Calculations on Ag6BiO11C (Cc, no. 9) with r2SCAN meta-GGA yield a rigidity modulus of 31 GPa and an E of 86 GPa. With r2SCAN+D4, we obtain for HfLi2N2 (P-3m1, no. 164) a rigidity modulus of 131 GPa and an E of 305 GPa. Calculations on Co2BaP2 (I4/mmm, no. 139) with r2SCAN meta-GGA yield a rigidity modulus of 54 GPa and an E of 135 GPa. Calculations on GaFe2B (P-6m2, no. 187) with r2SCAN meta-GGA yield a rigidity modulus of 85 GPa and an E of 215 GPa.